1. ScTi₈B₁₈ in P6/mmm, #191: r2SCAN meta-GGA volumetric mass density 4.42 g/cc, formation energy ΔEcp relative to the most competing phases 1 meV/atom, cohesive energy (E_coh) 6.75 eV/atom, DOS(EF) 0.10 per eV per atom
2. Nb₃Al₂C in P4₁32, #213: r2SCAN meta-GGA net spin moment 0.00 Bohr magnetons per atom